Crystal; System; Method; Remark; Result
hydroxylated monoclinic HfO2(-111), with 2.3 terminal OH and 2.3 bridging OH per nm²; reaction O-H* + Ta(NtBu)(NEt2)3 → O-Ta(NtBu)(NEt2)2* + HNEt2 (first ligand exchange), 1.31 nm² cell; r²SCAN+rVV10; -; "Bader charge of the reacting H atom at the transition state 0.58 e; Bader charge of the reacting Ta atom at the transition state 2.54 e; Bader charge of the reacting N atom at the transition state -1.20 e"
methylated amorphous SiO2 (a model of SiOCH), with 2.8 Si-CH3 and 1.4 OH per nm²; reaction O-H* + Hf(MeCp)2Me(OMe) → O-Hf(MeCp)2Me* + MeOH (Hf(MeCp)2Me(OMe) = methoxo(methyl)bis(methylcyclopentadienyl)hafnium), 1.45 nm² cell; r²SCAN+rVV10; "one patch of a glass that a learned potential made; the slab may have a lower form"; "Bader charge of the reacting H atom at the transition state 0.64 e; Bader charge of the reacting Hf atom at the transition state 2.27 e"
a-Si3N4 with 4.3 NH2/nm² and 4.3 NH/nm²; "reaction N-H* + MoO2Cl2 → N-MoO2Cl* + HCl at a full inhibitor layer of butyltrihydroxysilane (bound by Si(nBu)(OH)3 + NH2* → SiC4H11O3* + NH3; 3.4 per nm²), less one molecule per cell,, cell footprint 1.16 nm²"; r²SCAN+rVV10; "an unconfirmed saddle; one patch of a glass that a learned potential made; the reference layer relaxed to a lower form; the slab has a lower form"; "Bader charge of the reacting H atom at the transition state 0.51 e; Bader charge of the reacting Mo atom at the transition state 2.56 e; Bader charge of the reacting Cl atom at the transition state -0.68 e"